Simulation summary

r2SCAN meta-GGA gives Ca2RuIn (P3m1) a volume of 26.8 Å³/atom.
r2SCAN+U predicts that copper palladium oxide (Cu7PdO6) (No. 12) has a volume of 12.2 Å³/atom.